Calculated properties

- trigonal Al2Ga3La3O14Sn(10-12) surface (P321, No. 150): r2SCAN surface energy 1.52 J/m2
- monoclinic Na3O15Si6Y(20-1) surface (C2/m, No. 12): r2SCAN (remark: may be polar) surface energy 1.22 J/m2
- tetragonal As2SeSnZn2(116) surface (I-4m2, No. 119): r2SCAN surface energy 0.58 J/m2
- orthorhombic FNO2(100) surface (Cmc21, No. 36): r²SCAN+rVV10 surface energy 0.08 J/m2